monoclinic Lu2ZrO5 (#12) was studied in DFT-r2SCAN, where its frequency of the highest optical mode at q = 0 neglecting LO–TO splitting equals 693 1/cm, its Raman efficiency of the most intense line between 120 and 400 cm⁻¹ equals 37.6 10⁻⁹ per cm and steradian, its Raman area ratio A_peak/A_total (strongest peak within 120–400 cm⁻¹ over full spectrum) equals 7 % and its total Raman scattering efficiency in the 120–400 cm⁻¹ range (excluding LO modes) equals 200.9 10⁻⁹ per cm and steradian.
Within DFT-r2SCAN, the (100) surface of tetragonal ZnInAlTe4 (#82) is found to have an ionization energy of 5.52 eV.
Within Boltzmann equation in the hybrid HSE06, with Cd's mass set to 65.4, chalcopyrite CdSnP2 (I-42d) (temperature: 300, mass of: Cd, mass: 65.4) is found to have a ⟨κl⟩ (300 K, BTE, HSE06, one element assigned a different mass) of 27.62 W m-1 K-1, a phonon thermal conductivity κph in the best heat-conducting direction at 300 K from HSE06 Boltzmann transport, with the mass of one atomic species altered of 29.67 W m-1 K-1, a lowest directional κL at 300 K from the HSE06 phonon Boltzmann transport equation with one element's mass modified of 26.59 W m-1 K-1, a ratio of maximum to minimum directional lattice thermal conductivity at 300 K from the Boltzmann transport equation with HSE06 and a modified atomic mass for one element of 1.12, an isotopically pure κ_lat at 300 K (orientational average, phonon BTE, HSE06, mass substitution on one element) of 29.24 W m-1 K-1 and a HSE06-BTE average phonon linewidth normalized by frequency at 300 K with mass substitution on one element of 0.48 %.
Lu2V2O7 (C2/m) was studied in DFT-r2SCAN (remark: the magnetic order is undecided), where its magnetic moment per atom equals 0.18 Bohr magnetons per atom. As measured, Lu2V2O7 (pyrochlore, Fd-3m) has a saturation moment per atom of 0.169 μB (4.2 K).
NiTaO4 (I41md) was studied in DFT-r2SCAN, where its V/N equals 10.6 A^3/atom.
Mg4ZnS5 (R3m) was studied in DFT-r2SCAN, where its ρ equals 2.43 g cm⁻³, its decomposition energy (negative if stable) equals 35 meV per atom and its cohesive energy Ec equals 3.81 eV per atom.
FeSi-type RhSn was studied in DFT-PBEsol, where its calculated electronic band gap equals 0.00 eV.
M-type lutetium tantalate was studied in DFT-r2SCAN, where its elastic shear modulus equals 79 GPa and its Young's modulus of elasticity equals 207 GPa.